First-principles data

formula  symmetry  functional  orbital-resolved DOS at E$_F$ for Ti 3d (eV⁻¹ per Ti atom)  orbital-resolved DOS at E$_F$ for Co 3d (eV⁻¹ per Co atom)  orbital-resolved DOS at E$_F$ for Pd 4d (eV⁻¹ per Pd atom)
tetragonal CoPdTi$_2$  P4/mmm  r2SCAN meta-GGA  1.36  0.29  0.32